Compound, Symmetry, Case, Method, Remark, Result, observed
TiRu2Ni, P4/mmm, -, HSE03, -, mean density of states in a window of roughly ±0.2 eV centred on EF 0.775 states/eV per atom; mean Fermi velocity ⟨vF⟩ 4.915 10⁵ m/s, -
W2TaVC4, R-3m, -, SG4, -, mean density of states in a window of roughly ±0.2 eV centred on EF 0.464 states/eV per atom, -
Ag2Al3, I4/mmm, using the Ru2Al3 cell parameters, PBEsol, -, mean density of states in a window of roughly ±0.2 eV centred on EF 0.406 states/eV per atom; ħω_p (directional average) 8.197 eV; in-plane Drude plasma frequency 8.747 eV; Drude plasma energy ħω_p along the c axis 6.970 eV; direction-averaged resistivity scaling figure of merit (ρ0λ) 7.162 10⁻¹⁶ Ω m²; ab-plane ρ × λ 6.557 10⁻¹⁶ Ω m², -
MgSc3Cu2, P4/mmm, on the lattice of MgSc3Ru2, r2SCAN, -, mean density of states in a window of roughly ±0.2 eV centred on EF 0.628 states/eV per atom; ħω_p (directional average) 4.170 eV; in-plane Drude plasma frequency 4.404 eV; Drude plasma energy ħω_p along the c axis 3.657 eV; direction-averaged resistivity scaling figure of merit (ρ0λ) 13.31 10⁻¹⁶ Ω m²; ab-plane ρ × λ 12.47 10⁻¹⁶ Ω m², -
LaPtO4, P-1, using the LaNiO4 cell parameters, optB88-vdW, -, mean density of states in a window of roughly ±0.2 eV centred on EF 0.601 states/eV per atom, -
CrGeS2, R-3m, using the CrSnS2 cell parameters, HSE06, -, mean density of states in a window of roughly ±0.2 eV centred on EF 0.254 states/eV per atom; spin polarization near EF 42.60 %; maximum site-projected spin moment 2.968 μB, -
Ir4Ga3Ge, P4/mmm, on the lattice of Co4Ga3Ge, r2SCAN, -, mean density of states in a window of roughly ±0.2 eV centred on EF 0.548 states/eV per atom, -
Zr4RuCu, Cmmm, +1% biaxial strain in the (100) plane, HSE06, -, mean density of states in a window of roughly ±0.2 eV centred on EF 0.513 states/eV per atom; strain energy 2.463 meV atom⁻¹; mean in-plane stress (negative in compression) 2.073 GPa, -
CdPt5P, P4/mmm, -, HSEsol, -, mean density of states in a window of roughly ±0.2 eV centred on EF 0.303 states/eV per atom, -
TiCuZnAl, Pmmm, -, BLYP, -, mean density of states in a window of roughly ±0.2 eV centred on EF 0.772 states/eV per atom; mean Fermi velocity ⟨vF⟩ 3.372 10⁵ m/s, -
ZrInGa2, I-4m2, -, MS1, -, mean density of states in a window of roughly ±0.2 eV centred on EF 0.270 states/eV per atom; mean Fermi velocity ⟨vF⟩ 7.878 10⁵ m/s, -
WMoPd4, P4/mmm, -, PBEsol, -, mean density of states in a window of roughly ±0.2 eV centred on EF 0.747 states/eV per atom; modulus of rigidity (Hill average) 107.3 GPa; Hill-averaged Young's modulus 279.8 GPa; C11 435.1 GPa; C12 108.0 GPa; C13 174.8 GPa, -
SrCaIr2Fe2Si4, C222, on the lattice of SrCaIr2Fe2Ge4, r2SCAN, -, mean density of states in a window of roughly ±0.2 eV centred on EF 0.610 states/eV per atom, -
Sn7C, Pm, shear strain of +1.8% between the [001] and [010] directions, HSE06, -, mean density of states in a window of roughly ±0.2 eV centred on EF 0.134 states/eV per atom; strain energy 0.811 meV atom⁻¹; τ_shear 0.491 GPa, -
fcc platinum, -, -0.5% (110) biaxial strain, SOGGA, -, mean density of states in a window of roughly ±0.2 eV centred on EF 1.721 states/eV per atom; mean Fermi velocity ⟨vF⟩ 4.469 10⁵ m/s; ħω_p (directional average) 9.033 eV; direction-averaged resistivity scaling figure of merit (ρ0λ) 3.424 10⁻¹⁶ Ω m²; strain energy 0.745 meV atom⁻¹; mean in-plane stress (negative in compression) -1.689 GPa, "unstrained Pt (Fm-3m): plasma energy = 6.6 eV (300 K, infrared Drude fit)"
YAlSi2, P-3m1, -, SG4, doubtful, mean density of states in a window of roughly ±0.2 eV centred on EF 0.283 states/eV per atom, -
Sc3PtNi2, P4/mmm, -, vdW-DF3-opt2, -, mean density of states in a window of roughly ±0.2 eV centred on EF 0.607 states/eV per atom, -
Sr2MgAu, Amm2, -, LDA+SOC, -, mean density of states in a window of roughly ±0.2 eV centred on EF 0.633 states/eV per atom; mean Fermi velocity ⟨vF⟩ 4.060 10⁵ m/s, -
VTiCN, R3m, at 5 GPa, HISS, -, mean density of states in a window of roughly ±0.2 eV centred on EF 0.276 states/eV per atom; mean Fermi velocity ⟨vF⟩ 6.147 10⁵ m/s, -
MgRhCuIn, Pmmm, -, HISS, -, mean density of states in a window of roughly ±0.2 eV centred on EF 0.303 states/eV per atom; mean Fermi velocity ⟨vF⟩ 9.337 10⁵ m/s, -
Pt3Al, Fm-3m, -, PBEsol, -, mean density of states in a window of roughly ±0.2 eV centred on EF 0.576 states/eV per atom; mean Fermi velocity ⟨vF⟩ 4.246 10⁵ m/s, -
YbCo2, Fd-3m, +2% biaxial strain in the (001) plane, r2SCAN, -, mean density of states in a window of roughly ±0.2 eV centred on EF 1.482 states/eV per atom; spin polarization near EF -81.33 %; maximum site-projected spin moment 1.719 μB; strain energy -2.728 meV atom⁻¹; mean in-plane stress (negative in compression) -0.161 GPa, -
Zr3VIn2C2, P3m1, -, LDA, -, mean density of states in a window of roughly ±0.2 eV centred on EF 0.404 states/eV per atom, -
TiNi5, Cmmm, -, r²SCAN+SOC, -, mean density of states in a window of roughly ±0.2 eV centred on EF 1.006 states/eV per atom, -
TaNb4N5, P-6m2, -, r2SCAN, -, mean density of states in a window of roughly ±0.2 eV centred on EF 0.064 states/eV per atom, -
ordered Si0.5Ge0.25Sn0.25, P3m1, -2% (10-10) biaxial strain, MGGAC, -, mean density of states in a window of roughly ±0.2 eV centred on EF 0.051 states/eV per atom, -
Ti2PdAu3, P4mm, using the Zr2PdAu3 cell parameters, r²SCAN+SOC, -, mean density of states in a window of roughly ±0.2 eV centred on EF 0.578 states/eV per atom, -
V2AuC, R-3m, -, r2SCAN, -, mean density of states in a window of roughly ±0.2 eV centred on EF 0.595 states/eV per atom; mean Fermi velocity ⟨vF⟩ 3.495 10⁵ m/s; ħω_p (directional average) 4.345 eV; in-plane Drude plasma frequency 4.715 eV; Drude plasma energy ħω_p along the c axis 3.486 eV; direction-averaged resistivity scaling figure of merit (ρ0λ) 11.18 10⁻¹⁶ Ω m², -
SrPd2GeP, I4mm, -, r2SCAN, -, mean density of states in a window of roughly ±0.2 eV centred on EF 0.422 states/eV per atom; ħω_p (directional average) 4.691 eV; in-plane Drude plasma frequency 4.159 eV; Drude plasma energy ħω_p along the c axis 5.606 eV; direction-averaged resistivity scaling figure of merit (ρ0λ) 14.52 10⁻¹⁶ Ω m²; ab-plane ρ × λ 17.41 10⁻¹⁶ Ω m², -
NbMn4Pb, F-43m, -, r2SCAN, -, mean density of states in a window of roughly ±0.2 eV centred on EF 0.470 states/eV per atom; spin polarization near EF -82.33 %; maximum site-projected spin moment 3.805 μB, -
YAu2Si2, I4/mmm, on the lattice of YCu2Si2, HISS, -, mean density of states in a window of roughly ±0.2 eV centred on EF 0.144 states/eV per atom, -
AgCuZn4, P4/mmm, -, LDA, -, mean density of states in a window of roughly ±0.2 eV centred on EF 0.315 states/eV per atom, -